Computed values

DFT-r2SCAN gives Ba4 In3 Pd1 [Pmm2] a volume per atom of 39.2 Å3/atom. DFT-r2SCAN predicts that a (110)-oriented Fe1 Mn1 Sn4 surface [I422] has a r²SCAN adsorption energy E$_{ads}$ of molecularly adsorbed NH$_3$ of -0.27 eV. DFT-r2SCAN predicts that a (110)-oriented L21 MgNi$_2$Sb surface (no spin) has a γ$_{surf}$ of 0.85 J/m2. DFT-PBEsol gives B1 Pt1 [R$\bar{3}$m] a density ρ of 14.97 g/cm3, an energy above the convex hull of competing phases of 12 meV/atom and a N(E$_F$) of 0.17 per eV per atom. As measured, B1 Pt1 (hexagonal, P63/mmc) has a density of 17.25 g/cm³ (theoretical density). HSE06, as a correction to r²SCAN+rVV10 predicts that the (010) surface of Tl4AgBr4F [Immm] (remark: about 0.5 eV more on a face of like energy; the crystal distorts in a learned potential) has an IP (HSE06) of 5.65 eV and an EA (HSE06, most stable surface) of 3.05 eV. r²SCAN+rVV10 gives Ba1 Mo6 S3 Te3 [P$\bar{6}$] a volume per atom of 24.8 Å3/atom. the study of doping limits (r²SCAN+rVV10, against HSE06's band edges) gives K1 N2 P1 [I$\bar{4}$2d] an n-type doping limit below the conduction band minimum of 2.56 eV, a p-type pinning energy relative to the VBM of 0.19 eV and a larger of the n-type and p-type doping limits of 2.56 eV. r²SCAN+rVV10 predicts that Hg1 Na2 Si1 Te4 [C2] (no spin) has a volume per atom of 32.1 Å3/atom. DFT-r2SCAN predicts that the (010) surface of CoPd2Te2 [Ibam] has a ΔE_H* (r2SCAN) of 0.31 eV, an adsorption energy of OOH calculated with the r²SCAN functional of 4.447 eV and an atomic hydrogen adsorption energy minus OOH adsorption energy from the r²SCAN meta-GGA of -4.13 eV. DFT-PBEsol predicts that a (20$\bar{2}$1)-oriented As1 Cr1 Ti1 surface [P$\bar{6}$2m] (no spin) has a work function of 4.14 eV. DFT-r2SCAN gives a (10$\bar{1}$0)-oriented N2 Sc1 Ta1 surface [P6$_3$/mmc] a ΔE_O* (r2SCAN) of -2.864 eV. DFT-HSE06 gives CaHo2ZrN4 [Fmm2] (remark: 4f levels left out) a theoretical direct band gap of 1.79 eV and a bandgap calculated with spin–orbit coupling (SOC) of 1.76 eV. DFT-r2SCAN predicts that Ge1 Li2 N2 [I$\bar{4}$2d] has a volume per atom of 10.0 Å3/atom. r²SCAN+rVV10 predicts that Cd2 Mn1 Te3 [P3m1] has a density ρ of 5.50 g/cm3, an energy above the convex hull of competing phases of 15 meV/atom and a cohesive energy E$_c$ of 2.79 eV per atom. DFT-HSE06 gives Se4 Si1 Zn2 [I$\bar{4}$2m] a theoretical electronic band gap of 3.12 eV. DFT-r2SCAN gives a (010)-oriented Ag1 As1 S1 surface [Pnma] a γ$_{surf}$ of 0.40 J/m2. r²SCAN+D4 predicts that a (10$\bar{1}$4)-oriented Y$_2$C electride surface has a γ$_{surf}$ of 1.04 J/m2. DFT-r2SCAN gives the (210) surface of HfCoGe [Pnma] a work function of 4.36 eV. DFT-r2SCAN gives La1 Pd1 Sn2 [Cmcm] a theoretical electronic band gap of 0.00 eV. DFT-PBEsol gives the (01-18) surface of V5Ga2C3 [R-3m] a γ$_{surf}$ of 2.47 J/m2. DFT-r2SCAN predicts that MoP2 [Cmc21] has a formation energy of -0.56 eV per atom. r²SCAN+rVV10 gives Ag1 F12 H12 Hf1 O4 [P$\bar{1}$] a bulk modulus K of 16 GPa. the study of a defect (r²SCAN+rVV10, against HSE06's band edges, with one trapped carrier's self-interaction removed) gives a Sr-for-In substitution in As3 In4 P1 [Pmm2] a defect formation energy at mid-gap under the most favorable growth conditions of 2.24 eV and a formation energy of the defect on its preferred site (Fermi level at midgap, most favourable chemical potentials) of 2.24 eV. DFT-r2SCAN predicts that Sr3Bi4 [Cmcm] has a density ρ of 7.20 g/cm3, an energy above the convex hull of competing phases of 32 meV/atom, a cohesive energy E$_c$ of 2.93 eV per atom and a N(E$_F$) of 0.27 per eV per atom. DFT-r2SCAN gives Fe5 Ga4 Mn1 [Pmmm] an average energy of a set of vacancies of 0.96 eV. r²SCAN+rVV10 gives Pb4MnSn11Te16 [Cm] a density ρ of 6.84 g/cm3, an energy above the convex hull of competing phases of 19 meV/atom and a cohesive energy E$_c$ of 3.27 eV per atom. DFT-r2SCAN gives Bi4 Cd1 Ga4 S1 [R3m] a volume per atom of 30.7 Å3/atom. DFT-r2SCAN gives ZrAl3-type MnPd$_3$ a density ρ of 10.46 g/cm3, an energy above the convex hull of competing phases of -4 meV/atom, a cohesive energy E$_c$ of 4.25 eV per atom and a N(E$_F$) of 0.77 per eV per atom. DFT-r2SCAN predicts that Ti2NbSn [Cmcm] has a formation energy of -0.36 eV per atom. DFT-r2SCAN predicts that La2 Li1 O6 Ta1 [P2$_1$/c] has a density ρ of 7.21 g/cm3, an energy above the convex hull of competing phases of 3 meV/atom and a cohesive energy E$_c$ of 6.84 eV per atom. r²SCAN+rVV10 gives Ge1 K2 Se3 [P$\bar{1}$] a density ρ of 3.49 g/cm3, an energy above the convex hull of competing phases of -10 meV/atom and a cohesive energy E$_c$ of 3.34 eV per atom. When Ge1 K2 Se3 (P-1) is measured, the density is 3.48 g/cm³ (triclinic, directly measured density). r²SCAN+rVV10 predicts that I8 Pb1 Tl6 [R$\bar{3}$] has a density ρ of 6.49 g/cm3, an energy above the convex hull of competing phases of 28 meV/atom and a cohesive energy E$_c$ of 2.60 eV per atom.